Calculated properties

## tetragonal La2Ni3InSi4 in P-4m2
r2SCAN results
mean Bader charge on lanthanum atoms: 1.48 e
mean Bader charge on nickel atoms: -0.62 e
mean Bader charge on indium atoms: 0.17 e
mean Bader charge on silicon atoms: -0.32 e